1. MgCd4O5, (001) film, about 9 Å thick: HSE12s calculated electronic band gap 1.88 eV
2. MoRh3Zn2 in P4/mmm, tetragonal, (110) face, 8.0 Å thick film: HSE06 calculated electronic band gap 0.00 eV
3. MgInBi in F-43m, cubic, (110) face, 9.9 Å thick film: HSE06 calculated electronic band gap 0.00 eV
4. RuRh3 in P63/mmc, hexagonal: PBEsol+DMFT calculated electronic band gap 0.00 eV